Computed values

According to LDA, Re4S4Te3Se in R3m has a near-Fermi-level density of states (DOS, window half-width ≈ 0.4 eV) of 0.203 states/eV per atom. At the M06-SX level, cesium aluminate (CsAlO₂) in I4₁/amd shows a theoretical smallest valence-to-conduction band gap at the same k-point of 6.824 eV. According to r²SCAN, NbTiMn₄ in F4̄3m (fixed HfTiMn₄ cell) (remark: doubtful; without LO-TO splitting) has a highest optical phonon frequency at Γ of 370 cm⁻¹. At the BLYP level, Cs₃PS₃ in R3m (remark: doubtful: it relaxed to a cell whose proportions differ from the given one's by over 8%; without LO-TO splitting) shows a highest optical phonon frequency at Γ of 402 cm⁻¹.